Task: estimate the HSE12s result for a thin (010)-oriented layer of intermetallic Ba3In2Bi4 (about 7 Å thick (on the ordered crystal's own axes), with Ga for the outermost In).
Answer: calculated band gap 0.5 eV